Computed values

Compound & Symmetry & Theory & ΔE_ads(OH) at the HSE06 level [eV] \\
\hline
NiCrO4 (011) surface & Cmcm, orthorhombic & the study of adsorption in HSE06 (starting from r2SCAN's structures) & 1.88 \\